Sn₂La₄As [I4̄2d, #122] by DFT-r2SCAN → principal component of the electric field gradient at the lanthanum site 7.49 ×10²¹ V/m², EFG asymmetry parameter η at the La site 0.60, absolute value of eQV_zz/h at the lanthanum nucleus 37.3 MHz, position of the highest-frequency peak in the lanthanum NQR spectrum 7.69 MHz, principal component of the electric field gradient at the tin site 4.38 ×10²¹ V/m², EFG asymmetry parameter η at the Sn site 0.83
Pd₂Ca₂Sb [C2/c, #15] by DFT-r2SCAN → principal component of the electric field gradient at the calcium site 1.79 ×10²¹ V/m², EFG asymmetry parameter η at the Ca site 0.70, absolute value of eQV_zz/h at the calcium nucleus 1.77 MHz, position of the highest-frequency peak in the calcium NQR spectrum 0.358 MHz, principal component of the electric field gradient at the palladium site 15.2 ×10²¹ V/m², EFG asymmetry parameter η at the Pd site 0.43
In₂IrSc₈ [Immm, #71] by DFT-r2SCAN → principal component of the electric field gradient at the indium site -4.98 ×10²¹ V/m², EFG asymmetry parameter η at the In site 0.33, absolute value of eQV_zz/h at the indium nucleus 92.9 MHz, position of the highest-frequency peak in the indium NQR spectrum 15.3 MHz
LaRu2Ga5 [Immm] by DFT-r2SCAN → principal component of the electric field gradient at the lanthanum site 9.67 ×10²¹ V/m², EFG asymmetry parameter η at the La site 0.25, absolute value of eQV_zz/h at the lanthanum nucleus 48.2 MHz, position of the highest-frequency peak in the lanthanum NQR spectrum 10.3 MHz, principal component of the electric field gradient at the ruthenium site -5.18 ×10²¹ V/m², EFG asymmetry parameter η at the Ru site 0.11
IrZrHf [Pnma, #62] by DFT-r2SCAN → principal component of the electric field gradient at the hafnium site 10.5 ×10²¹ V/m², EFG asymmetry parameter η at the Hf site 0.77, absolute value of eQV_zz/h at the hafnium nucleus 859 MHz, position of the highest-frequency peak in the hafnium NQR spectrum 172 MHz, principal component of the electric field gradient at the zirconium site -3.87 ×10²¹ V/m², EFG asymmetry parameter η at the Zr site 0.29
C4H4CuN4O6 [Pmna] by r²SCAN+rVV10 → principal component of the electric field gradient at the copper site -7.46 ×10²¹ V/m², EFG asymmetry parameter η at the Cu site 0.79, absolute value of eQV_zz/h at the copper nucleus 39.7 MHz, position of the highest-frequency peak in the copper NQR spectrum 21.8 MHz, principal component of the electric field gradient at the carbon site 3.21 ×10²¹ V/m², EFG asymmetry parameter η at the C site 0.93
Ga₃Zn₂Ba₂ [C2/m, #12] by DFT-r2SCAN → principal component of the electric field gradient at the barium site -6.95 ×10²¹ V/m², EFG asymmetry parameter η at the Ba site 0.81, absolute value of eQV_zz/h at the barium nucleus 39.7 MHz, position of the highest-frequency peak in the barium NQR spectrum 21.9 MHz, principal component of the electric field gradient at the zinc site 5.34 ×10²¹ V/m², EFG asymmetry parameter η at the Zn site 0.77
Tl3In(AsO4)2 [C2/m] by DFT-r2SCAN → principal component of the electric field gradient at the indium site 5.20 ×10²¹ V/m², EFG asymmetry parameter η at the In site 0.19, absolute value of eQV_zz/h at the indium nucleus 97.1 MHz, position of the highest-frequency peak in the indium NQR spectrum 16.1 MHz, principal component of the electric field gradient at the arsenic site -4.46 ×10²¹ V/m², EFG asymmetry parameter η at the As site 0.80
Fr2CuCrS4 [Fddd] by r²SCAN+rVV10 → principal component of the electric field gradient at the chromium site -1.34 ×10²¹ V/m², EFG asymmetry parameter η at the Cr site 0.34, absolute value of eQV_zz/h at the chromium nucleus 4.86 MHz, position of the highest-frequency peak in the chromium NQR spectrum 2.48 MHz, principal component of the electric field gradient at the sulfur site -5.17 ×10²¹ V/m², EFG asymmetry parameter η at the S site 0.21
Pt₂Ca₆N [P2₁/c, #14] by DFT-r2SCAN → principal component of the electric field gradient at the nitrogen site 1.12 ×10²¹ V/m², EFG asymmetry parameter η at the N site 0.24, absolute value of eQV_zz/h at the nitrogen nucleus 0.554 MHz, position of the highest-frequency peak in the nitrogen NQR spectrum 0.449 MHz
Ga₈AgPd₂ [C2/m, #12] by DFT-r2SCAN → principal component of the electric field gradient at the palladium site -4.00 ×10²¹ V/m², EFG asymmetry parameter η at the Pd site 0.95, absolute value of eQV_zz/h at the palladium nucleus 63.8 MHz, position of the highest-frequency peak in the palladium NQR spectrum 17.0 MHz, principal component of the electric field gradient at the silver site -10.8 ×10²¹ V/m², EFG asymmetry parameter η at the Ag site 0.25
Cu₂Ni₉Fe [P4/mmm, #123] by DFT-r2SCAN → principal component of the electric field gradient at the iron site -0.45 ×10²¹ V/m², EFG asymmetry parameter η at the Fe site 0.00, principal component of the electric field gradient at the copper site 0.27 ×10²¹ V/m², EFG asymmetry parameter η at the Cu site 0.00, absolute value of eQV_zz/h at the copper nucleus 1.42 MHz, position of the highest-frequency peak in the copper NQR spectrum 0.712 MHz
Bi₂Pt₆As [C2/m, #12] by DFT-r2SCAN → principal component of the electric field gradient at the bismuth site 11.1 ×10²¹ V/m², EFG asymmetry parameter η at the Bi site 0.15, absolute value of eQV_zz/h at the bismuth nucleus 113 MHz, position of the highest-frequency peak in the bismuth NQR spectrum 18.8 MHz, principal component of the electric field gradient at the arsenic site -3.69 ×10²¹ V/m², EFG asymmetry parameter η at the As site 0.51
Zr₂LaF₁₁ [Ibam, #72] by DFT-r2SCAN → principal component of the electric field gradient at the lanthanum site 8.19 ×10²¹ V/m², EFG asymmetry parameter η at the La site 0.37, absolute value of eQV_zz/h at the lanthanum nucleus 40.8 MHz, position of the highest-frequency peak in the lanthanum NQR spectrum 8.63 MHz, principal component of the electric field gradient at the zirconium site -6.41 ×10²¹ V/m², EFG asymmetry parameter η at the Zr site 0.36
AuRhSc [P6₃/mmc, #194] by DFT-r2SCAN → principal component of the electric field gradient at the scandium site 1.53 ×10²¹ V/m², EFG asymmetry parameter η at the Sc site 0.00, absolute value of eQV_zz/h at the scandium nucleus 8.15 MHz, position of the highest-frequency peak in the scandium NQR spectrum 1.75 MHz, principal component of the electric field gradient at the rhodium site 7.80 ×10²¹ V/m², EFG asymmetry parameter η at the Rh site 0.00
ZnLa₂Sr [P4/mmm, #123] by DFT-r2SCAN → principal component of the electric field gradient at the strontium site -2.27 ×10²¹ V/m², EFG asymmetry parameter η at the Sr site 0.00, absolute value of eQV_zz/h at the strontium nucleus 16.7 MHz, position of the highest-frequency peak in the strontium NQR spectrum 2.79 MHz, principal component of the electric field gradient at the lanthanum site 10.1 ×10²¹ V/m², EFG asymmetry parameter η at the La site 0.00